Crystal  Symmetry  System  Theory  Remark  Result
α-quartz SiO₂  P3₂21  fluorine-for-oxygen substitution (FO), net spin 1 μB at charge 0 and 0 μB at charge -1, in a metastable form at charge 0  DFT-r2SCAN  one charge is never the lowest (negative U); it has rearranged away from the named sites  offset ΔQ of the potential energy curve minima for charge states 0 and -1 7.99 amu^½ Å; maximum displacement of any atom between the q = 0 and q = -1 geometries 0.86 Å
Ge  -  substitutional iron (FeGe), net spin 2 μB at charge 0 and 3 μB at charge -1, in a metastable form at charge -1  DFT-r2SCAN  the spin is unsure; may be a broken-symmetry spin state; a lower electronic state was found; depends on the cell's size  offset ΔQ of the potential energy curve minima for charge states 0 and -1 2.85 amu^½ Å; maximum displacement of any atom between the q = 0 and q = -1 geometries 0.09 Å
C-site Si near the boundary between SiO₂ and polar-face 4H-SiC  -  3.0 Å into the 4H-SiC from interface 2, the C face, (000-1), of 4H-SiC against SiO2, at a site bonded to 4 Si  DFT-HSE06  one site in one model; one charge is only metastable; this method missed its lab check; includes rebonding  total mass-weighted displacement, 0/-2 8.0 amu^½ Å
zinc-blende InP  F-43m  vacancy of P, net spin 0 μB at charge +1 and 1 μB at charge 0  HISS  one charge is never the lowest (negative U)  offset ΔQ of the potential energy curve minima for charge states +1 and 0 6.28 amu^½ Å; maximum displacement of any atom between the q = +1 and q = 0 geometries 0.53 Å
monoclinic HfO₂  P2₁/c  mercury-for-hafnium substitution (HgHf), net spin 1 μB at charge +1 and 0 μB at charge 0  DFT-HSE06  -  offset ΔQ of the potential energy curve minima for charge states +1 and 0 6.50 amu^½ Å; maximum displacement of any atom between the q = +1 and q = 0 geometries 0.42 Å
α-Al₂O₃  -  gold in an interstitial position (Auᵢ), net spin 0 μB at charge +5 and 1 μB at charge +4  DFT-r2SCAN  the same atoms are lower as another defect; one charge is never the lowest (negative U); an unsure charge correction; one charge would lose its carrier to a band  offset ΔQ of the potential energy curve minima for charge states +5 and +4 1.51 amu^½ Å; maximum displacement of any atom between the q = +5 and q = +4 geometries 0.17 Å
4H-SiC  P6₃mc  rhenium-for-silicon substitution (ReSi), on the hexagonal site of Si, net spin 1 μB at charge 0 and 0 μB at charge -1  DFT-r2SCAN  -  offset ΔQ of the potential energy curve minima for charge states 0 and -1 0.84 amu^½ Å; maximum displacement of any atom between the q = 0 and q = -1 geometries 0.06 Å
O_i point defect near the interface of a-Al₂O₃ on a-InGaZn₄O₇  -  2.3 Å into the amorphous Al2O3 from interface 2, bonded to 3 Al at charge 0, bonded to 3 Al at charge -2  DFT-HSE06  one site in one model; a metastable level; the defect moves or rebonds away from this site; not converged with the cell's size; this method missed its lab check; includes rebonding  total mass-weighted displacement, 0/-1 12.6 amu^½ Å
wurtzite ZnO  P63mc  Pd on Zn's site, net spin 2 μB at charge +2 and 3 μB at charge +1  DD-r2SCAN  -  offset ΔQ of the potential energy curve minima for charge states +2 and +1 7.14 amu^½ Å; maximum displacement of any atom between the q = +2 and q = +1 geometries 0.89 Å
Si  -  sulfur-tin pair (SSi–SnSi), net spin 0 μB at charge +2 and 1 μB at charge +1  DFT-r2SCAN  -  offset ΔQ of the potential energy curve minima for charge states +2 and +1 0.68 amu^½ Å; maximum displacement of any atom between the q = +2 and q = +1 geometries 0.04 Å
β-Si₃N₄  P6₃/m  nitrogen–silicon divacancy (VN–VSi), on the N site with 3 Si neighbours at a mean 1.74 Å, net spin 0 μB at charge -1 and 1 μB at charge -2, in a metastable form at charge -2  HISS  one charge is never the lowest (negative U)  offset ΔQ of the potential energy curve minima for charge states -1 and -2 4.35 amu^½ Å; maximum displacement of any atom between the q = -1 and q = -2 geometries 0.97 Å
interface-adjacent H interstitial in the Al₂O₃/GaN(0001) heterostructure  -  5.1 Å into the GaN from interface 2, the N face, (000-1), of GaN against Al2O3, bonded to 1 N at charge +1, bonded to 3 Ga at charge -1  DFT-HSE06  one site in one model; this method missed its lab check; includes rebonding  total mass-weighted displacement, +1/-1 8.5 amu^½ Å
GaN  -  lithium-for-gallium substitution (LiGa), net spin 2 μB at charge 0 and 1 μB at charge -1  HISS  -  offset ΔQ of the potential energy curve minima for charge states 0 and -1 1.92 amu^½ Å; maximum displacement of any atom between the q = 0 and q = -1 geometries 0.19 Å
AlN  -  silicon-for-nitrogen substitution (SiN), net spin 3 μB at charge +2 and 2 μB at charge +1  DD-r2SCAN  the spin is unsure  offset ΔQ of the potential energy curve minima for charge states +2 and +1 1.51 amu^½ Å; maximum displacement of any atom between the q = +2 and q = +1 geometries 0.15 Å
interstitial H near the Si₃N₄/Si(001) interface  -  0.5 Å into the Si from interface 1, bonded to 1 N at charge +1, bonded to 2 Si at charge -1  DFT-HSE06  one site in one model; one charge is only metastable; this method missed its lab check; includes rebonding  total mass-weighted displacement, +1/-1 5.7 amu^½ Å
β-gallium(III) oxide  C2/m, no. 12  Tc substituting for Ga, 6-fold O-coordinated Ga site, mean distance 2.00 Å, total magnetic moment 1 μB for q = +3 and 2 μB for q = +2, metastable configuration for q = +3  HISS  -  offset ΔQ of the potential energy curve minima for charge states +3 and +2 2.70 amu^½ Å; maximum displacement of any atom between the q = +3 and q = +2 geometries 0.15 Å